Simulation summary

compound & symmetry & functional & result \\
\hline
Cd6ZnS2Se5 & R3m, #160 & PET-OMAD-S (machine-learned potential) & shear modulus (Hill average) 16.16 GPa; Young's modulus (Hill average) 44.12 GPa; elastic constant C11 80.02 GPa; elastic constant C12 42.87 GPa; elastic constant C13 38.74 GPa; elastic constant C33 89.49 GPa \\
Ba2Ge3Sn & Pmm2 & PET-OMat-S (machine-learned potential) & shear modulus (Hill average) 14.81 GPa; Young's modulus (Hill average) 38.97 GPa; Poisson's ratio (Hill average) 0.316; longitudinal speed of sound in a polycrystal 3.176 km/s; transverse speed of sound in a polycrystal 1.649 km/s; elastic Debye temperature 174.8 K \\
Ag3Tl2BiO6 & C2/m, #12 & MACE-MPA-0 (machine-learned potential) & shear modulus (Hill average) 20.79 GPa; Young's modulus (Hill average) 57.72 GPa; highest zone-centre vibration of the computed cell 473.3 cm⁻¹; Poisson's ratio (Hill average) 0.389; longitudinal speed of sound in a polycrystal 3.732 km/s; transverse speed of sound in a polycrystal 1.593 km/s \\
Mo2PtCo & Pmm2, #25 & PET-OMat-S (machine-learned potential) & shear modulus (Hill average) 100.2 GPa; Young's modulus (Hill average) 263.2 GPa; Poisson's ratio (Hill average) 0.314; longitudinal speed of sound in a polycrystal 5.328 km/s; transverse speed of sound in a polycrystal 2.776 km/s; elastic Debye temperature 381.6 K \\